At the r2SCAN on HSE06 geometries level, N on O's site next to interstitial H in θ-Al2O3 [C2/m] (charge -1, spin 1/2, on the O site with 3 Al at a mean 1.83 Å, about Cs symmetry, nucleus: O with 3 Al at 1.78 Å, 2.93 Å from the atom with the most spin) (remark: this charge is never the stable one) shows a quadrupole coupling eQVzz/h of ¹⁷O of 2.85 MHz and a net spin on the atom (in its Voronoi cell) of 0.069 electrons.
At the r2SCAN on HSE06 geometries level, a complex of a Ta-for-Hf substitution and a Ba-for-Hf substitution (Ta_{Hf}–Ba_{Hf}) in monoclinic hafnium dioxide (charge -2, spin 1/2, about C1 symmetry, nucleus: O with 3 Hf at 2.02 to 2.40 Å, 1 O at 2.32 Å and 1 Ta at 2.35 Å, 2.35 Å from the atom with the most spin) shows a quadrupole coupling eQVzz/h of ¹⁷O of 1.75 MHz and a net spin on the atom (in its Voronoi cell) of 0.033 electrons.